Computed values

a-InGaZnO4, O atom (neighbours Zn at 1.89 Å (which has 4 O), Zn at 1.91 Å (4 O), In at 2.11 Å (6 O)), defect-free, melt-quenched sample 4, broadened by 1 eV, energy scale aligned to the experimental peak of ZnO / r2SCAN with half a core hole (remark: not checked against measurements; a learned potential made the glass) / O K-edge XAS peak cross-section (1st of 4 peaks): 1.17 Mb / O K-edge absorption cross section at the 2nd of 4 peaks: 0.76 Mb / maximum cross-section of the 3rd of 4 peaks in the O K-edge absorption spectrum: 0.38 Mb / O K-edge absorption cross section at the 4th of 4 peaks: 0.37 Mb